{"compound": "CuGeSiP₃", "space_group": "Cm", "system": "ordered, space group Cm, 57% unlike pairs", "method": "SOGGA11", "remark": "doubtful: it includes the strain energy of another functional's geometry", "enthalpy of formation [eV atom⁻¹]": -0.10}
{"compound": "MgBi₂O₆", "space_group": "P4₂/mnm", "method": "PBEsol+D3(BJ)", "remark": "doubtful: it includes the strain energy of another functional's geometry", "enthalpy of formation [eV atom⁻¹]": -1.25}
{"compound": "carbon tetraiodide", "space_group": "Fdd2", "method": "rev-vdW-DF2", "enthalpy of formation [eV atom⁻¹]": 0.20}
{"compound": "Co₂Ni₃Pt₅Cu₆", "space_group": "P1", "system": "ordered, space group P1, 47% unlike pairs", "method": "BEEF-vdW", "remark": "doubtful: it includes the strain energy of another functional's geometry", "enthalpy of formation [eV atom⁻¹]": 0.01}
{"compound": "SrSi₄O₉", "space_group": "P6̄c2", "method": "SevenNet-l3i5 (machine-learned potential)", "enthalpy of formation [eV atom⁻¹]": -2.83}
{"compound": "C17H15NO4", "space_group": "P1", "method": "MS-PBEl", "remark": "doubtful: it includes the strain energy of another functional's geometry", "enthalpy of formation [eV atom⁻¹]": -0.12}
{"compound": "Hf₂VGe₂", "space_group": "P4/mbm", "method": "PET-OMat-S (machine-learned potential)", "enthalpy of formation [eV atom⁻¹]": -0.59}
{"compound": "Ti6RhCu", "space_group": "I4/mmm", "method": "LAK", "remark": "doubtful: it includes the strain energy of another functional's geometry", "enthalpy of formation [eV atom⁻¹]": -0.21}
{"compound": "manganese(II) oxide", "space_group": "P6₃mc", "method": "DFT (LDA)", "remark": "doubtful: it includes the strain energy of another functional's geometry", "enthalpy of formation [eV atom⁻¹]": -1.07, "experiment": "MnO (cubic, Fm-3m): formation enthalpy = -385.1 kJ/mol (298 K)"}
{"compound": "Ta₄VMn₅", "space_group": "P4/mmm", "method": "optB88-vdW", "remark": "doubtful: it includes the strain energy of another functional's geometry", "enthalpy of formation [eV atom⁻¹]": -0.26}
{"compound": "CaNi₂Sb₂", "space_group": "C2/m", "method": "DFT-r2SCAN", "enthalpy of formation [eV atom⁻¹]": -0.54}
{"compound": "RbAgSiF6", "space_group": "P312", "method": "DFT-r2SCAN", "enthalpy of formation [eV atom⁻¹]": -2.91}
{"compound": "Ti2NbWCo4Al4", "space_group": "Cm", "method": "vdW-DF2", "enthalpy of formation [eV atom⁻¹]": -0.32}
{"compound": "CaAuGa₆", "space_group": "P4/mmm", "method": "MACE-MPA-0 (machine-learned potential)", "enthalpy of formation [eV atom⁻¹]": -0.33}
{"compound": "Mo₃Se₅Te", "space_group": "Cm", "method": "RPA@r2SCAN", "remark": "doubtful: it includes the strain energy of another functional's geometry", "enthalpy of formation [eV atom⁻¹]": -0.67}
{"compound": "carbon monoxide", "space_group": "Fm3̄m", "method": "MACE-MPA-0 (machine-learned potential)", "remark": "doubtful: it includes the strain energy of another functional's geometry", "enthalpy of formation [eV atom⁻¹]": 2.22}
{"compound": "NiAg₃O₆", "space_group": "Cmmm", "method": "MS0", "remark": "doubtful: it includes the strain energy of another functional's geometry", "enthalpy of formation [eV atom⁻¹]": -0.21}
{"compound": "ZrV₂Se₄Te₂", "space_group": "P3m1", "system": "FM state", "method": "r2SCAN+rVV10", "remark": "doubtful: it includes the strain energy of another functional's geometry", "enthalpy of formation [eV atom⁻¹]": -0.88}
{"compound": "Hf3Rh2AuAl3", "space_group": "P-62m", "method": "DFT-HSE06", "remark": "doubtful: it includes the strain energy of another functional's geometry", "enthalpy of formation [eV atom⁻¹]": -0.90}
{"compound": "Ba₂PdNiSb₂", "space_group": "P6̄m2", "method": "DFT-HSE06", "enthalpy of formation [eV atom⁻¹]": -0.88}
{"compound": "GaSeCl", "space_group": "Pmmn", "method": "DFT (LDA)", "remark": "doubtful: it includes the strain energy of another functional's geometry", "enthalpy of formation [eV atom⁻¹]": -0.76}
{"compound": "plutonium monoselenide", "space_group": "Pm3̄m", "method": "vdW-DF2", "enthalpy of formation [eV atom⁻¹]": -1.48}
{"compound": "LiVOsSn", "space_group": "F-43m", "method": "optB88-vdW", "enthalpy of formation [eV atom⁻¹]": -0.20}
{"compound": "Ti₂TaIr", "space_group": "Ama2", "method": "DFT-r2SCAN", "enthalpy of formation [eV atom⁻¹]": -0.61}
{"compound": "Pb₂LaTaO₆", "space_group": "R3̄", "method": "MS2", "remark": "doubtful: it includes the strain energy of another functional's geometry", "enthalpy of formation [eV atom⁻¹]": -2.29}
{"compound": "Ti₃Bi₂Sb", "space_group": "Cmcm", "method": "DFT-PBEsol", "enthalpy of formation [eV atom⁻¹]": -0.33}
{"compound": "Sn₂Pb₅Si", "space_group": "Pmm2", "method": "DFT-PBEsol", "enthalpy of formation [eV atom⁻¹]": 0.30}
{"compound": "W₃CAs", "space_group": "Cmcm", "method": "DFT (LDA)", "remark": "doubtful: it includes the strain energy of another functional's geometry", "enthalpy of formation [eV atom⁻¹]": 0.15}
{"compound": "Lu2CuO4", "space_group": "I4/mmm", "method": "DFT-PBEsol", "enthalpy of formation [eV atom⁻¹]": -2.69}
{"compound": "ordered LaAs₀.₈Sb₀.₂", "space_group": "Immm", "method": "DFT-PBEsol", "enthalpy of formation [eV atom⁻¹]": -1.47}
{"compound": "Ta3Al2S6", "space_group": "R32", "method": "DFT-PBEsol", "enthalpy of formation [eV atom⁻¹]": -0.94}
{"compound": "CaPd₆Bi", "space_group": "Amm2", "method": "DFT-r2SCAN", "enthalpy of formation [eV atom⁻¹]": -0.41}